Computed values

PW91 gives Fe4PtNi3 [I4/mmm, No. 139] a density of states within about 0.2 eV of the Fermi energy of 0.632 states/eV per atom, a spin polarisation in the vicinity of the Fermi level of -32.20 % and a maximum site-projected spin moment of 2.663 μB. GGA-PBE gives Y2InGa5 [I4/mmm, No. 139] (cell parameters taken from Y2Al5In) (remark: doubtful) a density of states within about 0.2 eV of the Fermi energy of 0.379 states/eV per atom. GGA-PBE gives a two-dimensional structure of SbVTe4 a density of states within about 0.2 eV of the Fermi energy of 0.497 states/eV per atom, a spin polarisation in the vicinity of the Fermi level of 28.83 % and a maximum site-projected spin moment of 1.279 μB. WC predicts that Ga2NP [P3m1] has a density of states within about 0.2 eV of the Fermi energy of 0.082 states/eV per atom. vdW-DF2 predicts that HfZr2TiSi4 [Pm, No. 6] has a density of states within about 0.2 eV of the Fermi energy of 0.301 states/eV per atom. PW91 gives RhPtAl2 [P4/mmm, No. 123] ((001)-plane biaxial strain: -0.75%) a density of states within about 0.2 eV of the Fermi energy of 0.444 states/eV per atom, a mean carrier speed at the Fermi energy of 5.446 10⁵ m/s, an E_strain of 1.609 meV per atom and an average in-plane stress (tensile positive) of -2.259 GPa. GGA-PBE gives a sheet of YCI (+1% uniaxial strain along a shortest lattice vector) a density of states within about 0.2 eV of the Fermi energy of 0.297 states/eV per atom, an E_strain of 0.625 meV per atom and a uniaxial stress (tension positive) of 0.935 N/m. GGA-PBE predicts that V3MoO6 [R3, No. 146] (remark: doubtful) has a density of states within about 0.2 eV of the Fermi energy of 0.374 states/eV per atom, a spin polarisation in the vicinity of the Fermi level of 68.57 % and a maximum site-projected spin moment of 1.299 μB. GGA-PBE gives Nb2CN [P4/mmm, No. 123] (sheared by +2.25% between the [110] and [001] axes) (remark: doubtful: the differences between the cells may be largely numerical noise or rounding) a density of states within about 0.2 eV of the Fermi energy of 0.435 states/eV per atom. GGA-PBEsol predicts that LaMnAu2 [P4/mmm, No. 123] has a density of states within about 0.2 eV of the Fermi energy of 0.654 states/eV per atom, a mean carrier speed at the Fermi energy of 4.402 10⁵ m/s, a spin polarisation in the vicinity of the Fermi level of -23.49 % and a maximum site-projected spin moment of 3.881 μB. LDA gives NbW3C2N2 [Pmm2, No. 25] a density of states within about 0.2 eV of the Fermi energy of 0.209 states/eV per atom. WC predicts that CoCuSn2 [P-3m1, No. 164] ((11-20)-plane biaxial strain: -1.5%) has a density of states within about 0.2 eV of the Fermi energy of 0.636 states/eV per atom and a mean carrier speed at the Fermi energy of 5.478 10⁵ m/s. GGA-PBE predicts that gamma-MoC [P-6m2] has a density of states within about 0.2 eV of the Fermi energy of 0.216 states/eV per atom and a mean carrier speed at the Fermi energy of 5.521 10⁵ m/s. r²SCAN+rVV10 predicts that Zr4CdGeC2 [P-6m2] (on the lattice of Zr4ZnGeC2) has a density of states within about 0.2 eV of the Fermi energy of 0.430 states/eV per atom. optB88-vdW gives Au2PbSb2 [Cmcm, No. 63] a density of states within about 0.2 eV of the Fermi energy of 0.548 states/eV per atom. r²SCAN gives Al2Cu [C2/m] (-0.5% biaxial strain in the (001) plane) a density of states within about 0.2 eV of the Fermi energy of 0.268 states/eV per atom, an E_strain of 0.433 meV per atom and an average in-plane stress (tensile positive) of -0.846 GPa. r²SCAN gives TaRu3 [Pm-3m, No. 221] (cell parameters taken from TaCo3) a density of states within about 0.2 eV of the Fermi energy of 0.762 states/eV per atom and a mean carrier speed at the Fermi energy of 6.796 10⁵ m/s. r²SCAN predicts that Ti2HgC2 [P4mm] has a density of states within about 0.2 eV of the Fermi energy of 0.262 states/eV per atom. rSCAN gives PdPt3Si4 [Pm] a density of states within about 0.2 eV of the Fermi energy of 0.229 states/eV per atom. PW91 gives HfMoCN [R3m, No. 160] a density of states within about 0.2 eV of the Fermi energy of 0.391 states/eV per atom and a mean carrier speed at the Fermi energy of 5.138 10⁵ m/s. optB88-vdW predicts that NbMoSe4 [P-6m2] has a density of states within about 0.2 eV of the Fermi energy of 0.486 states/eV per atom. GGA-PBE predicts that NbWO4 [Cmmm, No. 65] ((001)-plane biaxial strain: +3%) has a density of states within about 0.2 eV of the Fermi energy of 0.513 states/eV per atom, an E_strain of 32.88 meV per atom and an average in-plane stress (tensile positive) of 14.60 GPa. GGA-PBEsol predicts that Fe6GeSi [P4/mmm] (-2% biaxial strain in the (001) plane) has a density of states within about 0.2 eV of the Fermi energy of 0.857 states/eV per atom, a spin polarisation in the vicinity of the Fermi level of -56.65 %, a maximum site-projected spin moment of 2.113 μB, an E_strain of 5.071 meV per atom and an average in-plane stress (tensile positive) of -3.982 GPa. SCAN predicts that AgInPCl [P-6m2, No. 187] has a density of states within about 0.2 eV of the Fermi energy of 0.482 states/eV per atom and a mean carrier speed at the Fermi energy of 5.562 10⁵ m/s. WC gives HfTiSi2 [P21/m, No. 11] a density of states within about 0.2 eV of the Fermi energy of 0.283 states/eV per atom. r²SCAN predicts that Pd4SiGe3 [Pm] (at 5 GPa) has a density of states within about 0.2 eV of the Fermi energy of 0.231 states/eV per atom. PBEsol+D3(BJ) gives elemental selenium [C2/m, No. 12] (under 6 GPa pressure) (remark: doubtful) a density of states within about 0.2 eV of the Fermi energy of 0.117 states/eV per atom. GGA-PBE predicts that Ru3CoAl6 [P3m1, No. 156] (+1% [1-100] uniaxial strain) has a density of states within about 0.2 eV of the Fermi energy of 0.512 states/eV per atom. PBE+D3(BJ) gives SbGaSeTe2 [R3m, No. 160] a density of states within about 0.2 eV of the Fermi energy of 0.183 states/eV per atom. vdW-DF-cx gives La2CuAl [P4/mmm, No. 123] a density of states within about 0.2 eV of the Fermi energy of 0.882 states/eV per atom and a mean carrier speed at the Fermi energy of 3.253 10⁵ m/s. GGA-PBE gives HfTi4N5 [R-3m] (+1% biaxial strain in the (0001) plane) a density of states within about 0.2 eV of the Fermi energy of 0.416 states/eV per atom. r²SCAN+rVV10 gives Cd2InN [Cmcm] a density of states within about 0.2 eV of the Fermi energy of 0.233 states/eV per atom.